Relaxed structures from a DFT study of CoH(PF3)4 adsorbed on Co/Si-terminated CoSi(100) precovered with 3.8 I per nm²

They can include metastable forms and reference structures, such as a clean host or a free molecule. Learned potentials proposed many of the starting structures, and made any amorphous part.

A slab (Co64I6Si64), relaxed in rev-vdW-DF2 with the first 64 atoms held:
134
Lattice="12.4992 0 0 0 12.4992 0 0 0 30" pbc="T T F"
Co 0 2.219 6
Co 6.25 2.219 6
Co 3.125 5.344 6
Co 9.374 5.344 6
Co 0 8.469 6
Co 6.25 8.469 6
Co 3.125 11.594 6
Co 9.374 11.594 6
Si 0.983 0 6.055
Si 7.232 0 6.055
Si 4.107 3.125 6.055
Si 10.357 3.125 6.055
Si 0.983 6.25 6.055
Si 7.232 6.25 6.055
Si 4.107 9.374 6.055
Si 10.357 9.374 6.055
Si 4.687 0.58 6.874
Si 10.937 0.58 6.874
Co 2.468 1.562 6.929
Co 8.718 1.562 6.929
Si 1.562 3.704 6.874
Si 7.812 3.704 6.874
Co 5.593 4.687 6.929
Co 11.842 4.687 6.929
Si 4.687 6.829 6.874
Si 10.937 6.829 6.874
Co 2.468 7.812 6.929
Co 8.718 7.812 6.929
Si 1.562 9.954 6.874
Si 7.812 9.954 6.874
Co 5.593 10.937 6.929
Co 11.842 10.937 6.929
Co 4.687 2.468 8.21
Co 10.937 2.468 8.21
Co 1.562 5.593 8.21
Co 7.812 5.593 8.21
Co 4.687 8.718 8.21
Co 10.937 8.718 8.21
Co 1.562 11.842 8.21
Co 7.812 11.842 8.21
Si 0.58 1.562 8.264
Si 6.829 1.562 8.264
Si 3.704 4.687 8.264
Si 9.954 4.687 8.264
Si 0.58 7.812 8.264
Si 6.829 7.812 8.264
Si 3.704 10.937 8.264
Si 9.954 10.937 8.264
Co 5.344 0 9.139
Co 11.594 0 9.139
Si 3.125 0.983 9.084
Si 9.374 0.983 9.084
Co 2.219 3.125 9.139
Co 8.469 3.125 9.139
Si 0 4.107 9.084
Si 6.25 4.107 9.084
Co 5.344 6.25 9.139
Co 11.594 6.25 9.139
Si 3.125 7.232 9.084
Si 9.374 7.232 9.084
Co 2.219 9.374 9.139
Co 8.469 9.374 9.139
Si 0 10.357 9.084
Si 6.25 10.357 9.084
Co 0.012 2.217 10.425
Co 6.264 2.216 10.411
Co 3.136 5.337 10.42
Co 9.387 5.346 10.42
Co 0.016 8.469 10.421
Co 6.26 8.471 10.424
Co 3.139 11.593 10.425
Co 9.395 11.598 10.415
Si 4.107 3.117 10.487
Si 10.362 3.119 10.478
Si 0.981 6.24 10.486
Si 7.237 6.246 10.482
Si 4.114 9.371 10.499
Si 10.362 9.368 10.483
Si 0.99 12.494 10.49
Si 7.24 12.494 10.484
Si 4.707 0.561 11.317
Si 10.942 0.553 11.332
Co 2.491 1.53 11.342
Co 8.725 1.551 11.319
Si 1.577 3.678 11.322
Si 7.812 3.683 11.32
Co 5.597 4.661 11.3
Co 11.854 4.655 11.332
Si 4.69 6.815 11.303
Si 10.953 6.803 11.324
Co 2.485 7.776 11.305
Co 8.733 7.786 11.329
Si 1.572 9.934 11.307
Si 7.833 9.938 11.319
Co 5.623 10.91 11.342
Co 11.86 10.921 11.326
Co 4.736 2.498 12.595
Co 10.965 2.473 12.586
Co 1.584 5.603 12.592
Co 7.843 5.601 12.583
Co 4.744 8.737 12.625
Co 10.966 8.726 12.587
Co 1.622 11.857 12.612
Co 7.871 11.875 12.595
Si 0.57 1.509 12.791
Si 6.831 1.528 12.799
Si 9.947 4.632 12.786
Si 3.696 4.651 12.838
Si 0.576 7.767 12.836
Si 6.848 7.777 12.811
Si 3.723 10.908 12.806
Si 9.96 10.891 12.8
Co 5.328 6.176 13.41
Co 2.208 9.292 13.407
Si 3.256 0.931 13.543
Si 9.465 0.929 13.54
Co 2.198 3.03 13.464
Co 8.47 3.007 13.487
Si 0.098 4.029 13.54
Si 6.323 4.068 13.504
Co 11.57 6.148 13.465
Si 3.216 7.171 13.453
Si 9.477 7.161 13.538
Co 8.469 9.288 13.454
Si 0.109 10.276 13.474
Si 6.39 10.312 13.543
Co 5.345 12.422 13.456
Co 11.604 12.361 13.5
I 10.77 0.211 15.887
I 2.462 2.05 15.868
I 7.605 3.425 15.86
I 11.819 5.165 15.868
I 8.719 8.326 15.863
I 5.622 11.468 15.863
